Simulation summary

ωB97M-V/C-PCM//B3LYP-D4 predicts that aqueous H3O⁺-assisted acid hydrolysis of the Si-H bond in the Si model cluster Si(SiH3)2F-H (3 further explicit waters, etchant at 1 mol/L, associative path) (remark: this method missed its lab check; no saddle was found, so a constrained structure stands in for it; probably too high, as the hydronium must stay beside the bond) has a Gibbs energy of activation Δ‡G for TS1 measured from the isolated reactants (formation of the Si-O bond, 25 °C) of 92.3 kJ/mol. r2SCAN-D4/SMD//B3LYP-D4 gives OH⁻(aq) with N(CH3)4⁺(aq) cleaving the Si-Si bond of SiHF-Si on an edge of a ten-atom silicon cluster capped with H modelling a (100) surface (3 further explicit waters, etchant at 1 mol/L, its parts already together, associative path) (remark: this method missed its lab check; no saddle was found, so a constrained structure stands in for it) a Gibbs energy of activation for TS1 measured from the separated reactants (Si-O formation and H transfer, 25 °C) of 28.2 kJ/mol and a Gibbs free energy of TS2 (Si–Si bond cleavage) relative to the separated reactants at 25 °C of -12.8 kJ/mol.